N2IBrCl2 (space group P-1, no. 2) was studied in r2SCAN+D3(BJ) (remark: doubtful: the cell may not be fully relaxed), where its highest zone-centre vibration of the computed cell equals 2402 cm⁻¹.
LaYPd2O5 (space group Pm, no. 6) was studied in r2SCAN, where its highest zone-centre vibration of the computed cell equals 602.7 cm⁻¹ and its energy of mixing from La2Pd2O5 and Y2Pd2O5 in the P42/m structure equals 9.300 meV/atom.
ordered Sn0.5Ge0.5Te (space group Pm, no. 6) was studied in PBEsol, where its highest zone-centre vibration of the computed cell equals 121.1 cm⁻¹ and its energy of mixing from GeTe and SnTe in the R3m structure equals 25.27 meV/atom.
Within N12, BaHCl2 (space group P2/m) is found to have a highest zone-centre vibration of the computed cell of 4428 cm⁻¹.
Within r2SCAN, CuNiO2 (space group Pmmm) (remark: doubtful) is found to have a highest zone-centre vibration of the computed cell of 499.2 cm⁻¹.
Within PBEsol, ZnMg3SeS3 (space group Pmm2, no. 25) is found to have a highest zone-centre vibration of the computed cell of 350.5 cm⁻¹.
Within SevenNet-l3i5 (machine-learned potential), ZrTiMnPd (space group P4mm, no. 99) is found to have a highest zone-centre vibration of the computed cell of 250.1 cm⁻¹.
Within SevenNet-0 (machine-learned potential), PbCu2O3 (space group P2/m, no. 10) is found to have a highest zone-centre vibration of the computed cell of 508.9 cm⁻¹.
zinc-blende BeO was studied in PBEsol, where its highest zone-centre vibration of the computed cell equals 915.8 cm⁻¹.
Within PBEsol, BeHg3Te4 (space group I-42m, no. 121) is found to have a highest zone-centre vibration of the computed cell of 426.4 cm⁻¹.
K3Br2ClF6 (space group C2/m, no. 12) was studied in r2SCAN, where its highest zone-centre vibration of the computed cell equals 462.2 cm⁻¹ and its energy of mixing from KClF2 and KBrF2 in the C2/m structure equals 1.235 meV/atom.
Zr2AgAuZn2 (space group Amm2) was studied in SevenNet-0 (machine-learned potential), where its highest zone-centre vibration of the computed cell equals 191.2 cm⁻¹ and its energy of mixing from ZrAgZn and ZrAuZn in the P-6m2 structure equals -16.78 meV/atom.
CuAgCdSiS2Te2 (space group C2, no. 5) was studied in LDA, where its highest zone-centre vibration of the computed cell equals 444.8 cm⁻¹.
AgHg2GaSe3S (space group Cm, no. 8) was studied in r2SCAN, where its highest zone-centre vibration of the computed cell equals 316.2 cm⁻¹ and its energy of mixing from AgHg2GaSe4 and AgHg2GaS4 in the I-42m structure equals 2.055 meV/atom.
Within MACE-MPA-0 (machine-learned potential), Hg4BiSb7 (space group P3m1, no. 156) is found to have a highest zone-centre vibration of the computed cell of 126.3 cm⁻¹.
ZnSiGeO5 (space group C2/c) was studied in r2SCAN, where its highest zone-centre vibration of the computed cell equals 931.0 cm⁻¹.
Mg3Zn3GeO8 (space group C2/m, no. 12) was studied in r2SCAN+D3(BJ)-ATM, where its highest zone-centre vibration of the computed cell equals 621.7 cm⁻¹ and its energy of mixing from Mg6GeO8 and Zn6GeO8 in the Fm-3m structure equals -1.859 meV/atom.
GaP (space group P42/mnm, no. 136) was studied in GFN1-xTB (tight binding), where its highest zone-centre vibration of the computed cell equals 340.9 cm⁻¹.
LiAg3O2 (space group Amm2, no. 38) was studied in MACE-MPA-0 (machine-learned potential), where its highest zone-centre vibration of the computed cell equals 586.8 cm⁻¹.
Within PBEsol, AlInV2O8 (space group C2/m, no. 12) is found to have a highest zone-centre vibration of the computed cell of 965.1 cm⁻¹ and an energy of mixing from InVO4 and AlVO4 in the Cmcm structure of -4.376 meV/atom.
Sr3La4O9 (space group R3, no. 146) was studied in PBEsol, where its highest zone-centre vibration of the computed cell equals 593.6 cm⁻¹.
Ta2O5 (space group C2/m, no. 12) was studied in r2SCAN+D3(BJ), where its highest zone-centre vibration of the computed cell equals 933.4 cm⁻¹.
SrTa2O6 (space group Pbam, no. 55) was studied in MACE-MPA-0 (machine-learned potential), where its highest zone-centre vibration of the computed cell equals 842.9 cm⁻¹.
Si3GeO8 (space group P1) was studied in HSE06, where its highest zone-centre vibration of the computed cell equals 1192 cm⁻¹ and its energy of mixing from GeO2 and SiO2 in the Ama2 structure equals 5.829 meV/atom.
Pt2AgB (space group Cmmm, no. 65) was studied in PET-MAD-S 1.6 (machine-learned potential), where its highest zone-centre vibration of the computed cell equals 700.6 cm⁻¹.
HfO2 (space group P42/nmc) was studied in PBEsol, where its highest zone-centre vibration of the computed cell equals 662.7 cm⁻¹.
Within HSE06, Cd3HgS3Te (space group Cm) is found to have a highest zone-centre vibration of the computed cell of 276.0 cm⁻¹.
Tl2SrPbBr6 (space group R3, no. 146) was studied in r2SCAN, where its highest zone-centre vibration of the computed cell equals 146.3 cm⁻¹ and its energy of mixing from TlPbBr3 and TlSrBr3 in the R3c structure equals 3.992 meV/atom.
ordered Co2Si0.25Ge0.75 (space group Pm-3m, no. 221) was studied in PET-OMat-S (machine-learned potential), where its highest zone-centre vibration of the computed cell equals 391.7 cm⁻¹ and its energy of mixing from Co2Si and Co2Ge in the Fm-3m structure equals 0.772 meV/atom.
2H-CuAlO2 was studied in r2SCAN, where its highest zone-centre vibration of the computed cell equals 863.8 cm⁻¹.
zinc-blende GaN (space group F-43m, no. 216) was studied in HSE06, where its highest zone-centre vibration of the computed cell equals 699.7 cm⁻¹.
Within PBEsol, Na2MnSnS4 (space group I-4, no. 82) (on the lattice of Na2MnSnSe4) is found to have a highest zone-centre vibration of the computed cell of 321.3 cm⁻¹ and a largest spin moment on one atom of 4.151 μB.